Calculated properties

Sr2PdCuAs4 [Amm2, #38] | r2SCAN | plasma frequency: 4.76 eV | rms Fermi velocity: 6.69 ×10⁵ m/s | resistivity times mean free path: 15.7 ×10⁻¹⁶ Ω m² | lowest plasma frequency: 2.15 eV | highest plasma frequency: 6.49 eV | resistivity times mean free path along best axis: 9.45 ×10⁻¹⁶ Ω m²
U2Pt2In [P4/mbm] | r2SCAN | plasma frequency: 2.03 eV | rms Fermi velocity: 1.88 ×10⁵ m/s | resistivity times mean free path: 25.4 ×10⁻¹⁶ Ω m² | lowest plasma frequency: 1.97 eV | highest plasma frequency: 2.15 eV | resistivity times mean free path along best axis: 21.7 ×10⁻¹⁶ Ω m²
Mn3O5F [P2/m, #10] | r²SCAN+U | plasma frequency: 2.21 eV | rms Fermi velocity: 3.33 ×10⁵ m/s | resistivity times mean free path: 35.3 ×10⁻¹⁶ Ω m² | lowest plasma frequency: 1.64 eV | highest plasma frequency: 2.69 eV | resistivity times mean free path along best axis: 22.3 ×10⁻¹⁶ Ω m²
Cu3AsSe2S2 [C2] | r2SCAN | plasma frequency: 1.22 eV | rms Fermi velocity: 2.80 ×10⁵ m/s | resistivity times mean free path: 97.0 ×10⁻¹⁶ Ω m² | lowest plasma frequency: 1.12 eV | highest plasma frequency: 1.27 eV | resistivity times mean free path along best axis: 89.0 ×10⁻¹⁶ Ω m²
Y2PtZn [Fm-3m, #225] | r2SCAN | plasma frequency: 4.17 eV | rms Fermi velocity: 5.65 ×10⁵ m/s | resistivity times mean free path: 16.6 ×10⁻¹⁶ Ω m²
Sr2Pd3AgSn4 [P-4m2, #115] | r2SCAN | plasma frequency: 4.89 eV | rms Fermi velocity: 6.89 ×10⁵ m/s | resistivity times mean free path: 14.7 ×10⁻¹⁶ Ω m² | lowest plasma frequency: 3.59 eV | highest plasma frequency: 5.43 eV | resistivity times mean free path along best axis: 11.6 ×10⁻¹⁶ Ω m²
TaCoP [Pnma, #62] | r2SCAN | plasma frequency: 2.67 eV | rms Fermi velocity: 2.90 ×10⁵ m/s | resistivity times mean free path: 21.9 ×10⁻¹⁶ Ω m² | lowest plasma frequency: 2.63 eV | highest plasma frequency: 2.74 eV | resistivity times mean free path along best axis: 19.2 ×10⁻¹⁶ Ω m²
NbPd5Zn [P4/mmm, #123] | r2SCAN | plasma frequency: 3.80 eV | rms Fermi velocity: 6.79 ×10⁵ m/s | resistivity times mean free path: 24.1 ×10⁻¹⁶ Ω m² | lowest plasma frequency: 2.89 eV | highest plasma frequency: 4.18 eV | resistivity times mean free path along best axis: 20.1 ×10⁻¹⁶ Ω m²
VW2Se4S2 [P3m1, #156] | r²SCAN+rVV10 | plasma frequency: 0.69 eV | rms Fermi velocity: 1.94 ×10⁵ m/s | resistivity times mean free path: 208 ×10⁻¹⁶ Ω m² | lowest plasma frequency: 0.22 eV | highest plasma frequency: 0.84 eV | resistivity times mean free path along best axis: 145 ×10⁻¹⁶ Ω m²
Mg14InGa [P4/mmm, #123] | r2SCAN | plasma frequency: 7.18 eV | rms Fermi velocity: 10.6 ×10⁵ m/s | resistivity times mean free path: 10.5 ×10⁻¹⁶ Ω m² | lowest plasma frequency: 7.13 eV | highest plasma frequency: 7.29 eV | resistivity times mean free path along best axis: 10.2 ×10⁻¹⁶ Ω m²
La3GaSi3 [Imm2, #44] | r2SCAN | plasma frequency: 2.82 eV | rms Fermi velocity: 4.10 ×10⁵ m/s | resistivity times mean free path: 26.8 ×10⁻¹⁶ Ω m² | lowest plasma frequency: 2.10 eV | highest plasma frequency: 3.67 eV | resistivity times mean free path along best axis: 17.3 ×10⁻¹⁶ Ω m²
Sc4Ru2RhSn [R-3m, #166] | r2SCAN | plasma frequency: 3.81 eV | rms Fermi velocity: 5.77 ×10⁵ m/s | resistivity times mean free path: 20.3 ×10⁻¹⁶ Ω m² | lowest plasma frequency: 3.57 eV | highest plasma frequency: 3.93 eV | resistivity times mean free path along best axis: 19.1 ×10⁻¹⁶ Ω m²
YMgAg2 [Fm-3m, #225] | r2SCAN | plasma frequency: 5.48 eV | rms Fermi velocity: 6.15 ×10⁵ m/s | resistivity times mean free path: 10.7 ×10⁻¹⁶ Ω m²
Fe2Rh5Al [Pbam, #55] | r2SCAN | plasma frequency: 3.11 eV | rms Fermi velocity: 2.94 ×10⁵ m/s | resistivity times mean free path: 16.6 ×10⁻¹⁶ Ω m² | lowest plasma frequency: 2.83 eV | highest plasma frequency: 3.47 eV | resistivity times mean free path along best axis: 14.0 ×10⁻¹⁶ Ω m²
Zr5Rh4Pd [P4/mmm] | r2SCAN | plasma frequency: 5.62 eV | rms Fermi velocity: 5.12 ×10⁵ m/s | resistivity times mean free path: 8.26 ×10⁻¹⁶ Ω m² | lowest plasma frequency: 3.79 eV | highest plasma frequency: 6.34 eV | resistivity times mean free path along best axis: 6.57 ×10⁻¹⁶ Ω m²
Ta4VRu3 [P4/mmm, #123] | r2SCAN | plasma frequency: 3.86 eV | rms Fermi velocity: 4.15 ×10⁵ m/s | resistivity times mean free path: 15.0 ×10⁻¹⁶ Ω m² | lowest plasma frequency: 3.66 eV | highest plasma frequency: 3.96 eV | resistivity times mean free path along best axis: 14.2 ×10⁻¹⁶ Ω m²
MoFe4Cu [F-43m, #216] | r2SCAN | plasma frequency: 2.69 eV | rms Fermi velocity: 3.19 ×10⁵ m/s | resistivity times mean free path: 24.4 ×10⁻¹⁶ Ω m² | spin polarisation of current: 27 %
Cs4NaCd3F12 [Im-3m] | r2SCAN | plasma frequency: 1.02 eV | rms Fermi velocity: 1.44 ×10⁵ m/s | resistivity times mean free path: 71.4 ×10⁻¹⁶ Ω m² | spin polarisation of current: -100 %
TaRhB3 [Cmcm] | r2SCAN | plasma frequency: 4.44 eV | rms Fermi velocity: 5.90 ×10⁵ m/s | resistivity times mean free path: 15.5 ×10⁻¹⁶ Ω m² | lowest plasma frequency: 3.71 eV | highest plasma frequency: 5.16 eV | resistivity times mean free path along best axis: 11.6 ×10⁻¹⁶ Ω m²
Sc6SiAs2S3 [C2/m, #12] | r2SCAN | plasma frequency: 4.21 eV | rms Fermi velocity: 6.76 ×10⁵ m/s | resistivity times mean free path: 19.4 ×10⁻¹⁶ Ω m² | lowest plasma frequency: 4.11 eV | highest plasma frequency: 4.26 eV | resistivity times mean free path along best axis: 18.5 ×10⁻¹⁶ Ω m²
HfPd8Sn2 [C2/m] | r2SCAN | plasma frequency: 3.48 eV | rms Fermi velocity: 4.04 ×10⁵ m/s | resistivity times mean free path: 18.1 ×10⁻¹⁶ Ω m² | lowest plasma frequency: 3.12 eV | highest plasma frequency: 3.75 eV | resistivity times mean free path along best axis: 15.1 ×10⁻¹⁶ Ω m²
Au4InGe [C2/m, #12] | r2SCAN | plasma frequency: 4.37 eV | rms Fermi velocity: 7.15 ×10⁵ m/s | resistivity times mean free path: 19.5 ×10⁻¹⁶ Ω m² | lowest plasma frequency: 3.42 eV | highest plasma frequency: 5.14 eV | resistivity times mean free path along best axis: 14.5 ×10⁻¹⁶ Ω m²
V2FeAl [I4/mmm, #139] | r2SCAN | plasma frequency: 2.63 eV | rms Fermi velocity: 2.41 ×10⁵ m/s | resistivity times mean free path: 19.1 ×10⁻¹⁶ Ω m² | lowest plasma frequency: 2.01 eV | highest plasma frequency: 2.89 eV | resistivity times mean free path along best axis: 16.1 ×10⁻¹⁶ Ω m²
Pd7SnSb2As2 [I4/mmm, #139] | r2SCAN | plasma frequency: 4.32 eV | rms Fermi velocity: 7.25 ×10⁵ m/s | resistivity times mean free path: 20.5 ×10⁻¹⁶ Ω m² | lowest plasma frequency: 1.15 eV | highest plasma frequency: 5.23 eV | resistivity times mean free path along best axis: 14.2 ×10⁻¹⁶ Ω m²
Ba5AuBi2O [P4/mmm, #123] | r²SCAN+rVV10 | plasma frequency: 1.62 eV | rms Fermi velocity: 3.36 ×10⁵ m/s | resistivity times mean free path: 69.7 ×10⁻¹⁶ Ω m² | lowest plasma frequency: 0.46 eV | highest plasma frequency: 1.96 eV | resistivity times mean free path along best axis: 47.5 ×10⁻¹⁶ Ω m²
C15b MgCu4Sn | r2SCAN | plasma frequency: 4.27 eV | rms Fermi velocity: 8.34 ×10⁵ m/s | resistivity times mean free path: 23.3 ×10⁻¹⁶ Ω m²
SrInSn2 [P4/mmm] | r2SCAN | plasma frequency: 6.29 eV | rms Fermi velocity: 9.92 ×10⁵ m/s | resistivity times mean free path: 13.0 ×10⁻¹⁶ Ω m² | lowest plasma frequency: 3.40 eV | highest plasma frequency: 7.32 eV | resistivity times mean free path along best axis: 9.92 ×10⁻¹⁶ Ω m²
YPd7Bi2 [I4/mmm, #139] | r2SCAN | plasma frequency: 3.75 eV | rms Fermi velocity: 6.22 ×10⁵ m/s | resistivity times mean free path: 23.6 ×10⁻¹⁶ Ω m² | lowest plasma frequency: 3.69 eV | highest plasma frequency: 3.88 eV | resistivity times mean free path along best axis: 23.1 ×10⁻¹⁶ Ω m²
AgZn6Al5 [C2/m, #12] | r2SCAN | plasma frequency: 8.32 eV | rms Fermi velocity: 12.2 ×10⁵ m/s | resistivity times mean free path: 9.16 ×10⁻¹⁶ Ω m² | lowest plasma frequency: 8.02 eV | highest plasma frequency: 8.86 eV | resistivity times mean free path along best axis: 8.44 ×10⁻¹⁶ Ω m²
Ta3Ru5B2 [P4/mbm, #127] | r2SCAN | plasma frequency: 2.63 eV | rms Fermi velocity: 5.37 ×10⁵ m/s | resistivity times mean free path: 40.9 ×10⁻¹⁶ Ω m² | lowest plasma frequency: 0.83 eV | highest plasma frequency: 4.40 eV | resistivity times mean free path along best axis: 15.3 ×10⁻¹⁶ Ω m²
La2RhPd4Sb3 [P-4m2, #115] | r2SCAN | plasma frequency: 3.36 eV | rms Fermi velocity: 3.55 ×10⁵ m/s | resistivity times mean free path: 16.9 ×10⁻¹⁶ Ω m² | lowest plasma frequency: 1.97 eV | highest plasma frequency: 3.87 eV | resistivity times mean free path along best axis: 13.1 ×10⁻¹⁶ Ω m²
La4NiTe [P21/m, #11] | r2SCAN | plasma frequency: 1.55 eV | rms Fermi velocity: 1.96 ×10⁵ m/s | resistivity times mean free path: 43.1 ×10⁻¹⁶ Ω m² | lowest plasma frequency: 1.12 eV | highest plasma frequency: 1.95 eV | resistivity times mean free path along best axis: 28.9 ×10⁻¹⁶ Ω m²